DFT results

| compound | case | method | remark | ¹⁷O quadrupole coupling constant (C_Q) [MHz] |
|---|---|---|---|---|
| amorphous InGaZnO4 of low density (4.75 g/cm³) | O atom (bonded to 1 In, 2 Ga and 1 Zn; to 1 In and 2 Ga without the defect; 2.88 Å from the defect) at an O vacancy holding one H (charge +1; as H on metal; the missing O was bonded to 1 In and 2 Ga; nearest metals In at 2.0 Å, Ga at 2.7 Å, Ga at 2.9 Å, Zn at 3.2 Å and Zn at 3.3 Å) | LAK on r²SCAN geometries | such values missed their lab check; a learned potential made the glass; includes a lasting rearrangement of the glass | -3.51 |